compound  symmetry  case  functional  mean atomic volume [Å3/atom]
trigonal Ag-Au-Sn compound Ag2AuSn  P3m1, #156  (0001)-plane biaxial strain: +1.5%  PBEsol  19.0
monoclinic ordered PdGe0.5Si0.5  P21, #4  (100)-plane biaxial strain: +1.5%  PBEsol  15.1
trigonal ordered Ga0.5Al0.5N  P3m1, #156  under 0.5 GPa  PET-OMat-S (machine-learned potential)  11.2
wurtzite GeC  P63mc, #186  -  r2SCAN  11.9
rhombohedral KSbN2O8  R-3, #148  (0001)-plane biaxial strain: -1.5%  PET-OMat-S (machine-learned potential)  12.1
hexagonal Al2GaB3N6  P-6m2, #187  -  r²SCAN+D3(BJ)  12.5
orthorhombic KScZr2O6 (potassium scandium zirconium oxide)  Pmm2, #25  -  PBEsol  14.2
trigonal ordered Cd0.5Zn0.5S  P3m1, #156  -  LDA  21.4